{"compound": "SiB3N3H4", "space_group": "Pmn21", "method": "r2SCAN+rVV10", "calculated bandgap energy [eV]": 4.90}
{"compound": "Li7Ba2Zn", "space_group": "I4/mmm", "method": "r2SCAN", "atomic volume [A^3/atom]": 28.8}
{"compound": "ZrBr4", "space_group": "I4/mmm", "method": "r2SCAN, of the electrons alone, at long wavelengths", "optical anisotropy Δn": 0.016, "n": 2.189}
{"compound": "IBr3Cl2", "space_group": "C2/c", "system": "ISPIN = 1", "method": "rev-vdW-DF2", "atomic volume [A^3/atom]": 36.9}